Simulation summary

With HISS, we obtain for H interstitial in low-density amorphous InGaZnO$_{4}$ (5.53 g/cm³) (sample #8 (168 atoms), Fermi level at the CBM, relative to ½H$_{2}$) (remark: a learned potential made the glass; the activation energy is too high, to judge by measurements) a lowest formation energy plus long-range migration barrier (charge +1) of 0.94 eV.